First-principles data

r2SCAN predicts that Y3Ti3Al2C2 in P4mm (+3% biaxial strain in the (100) plane) has a DOS within ~0.2 eV of EF of 0.726 states/eV per atom.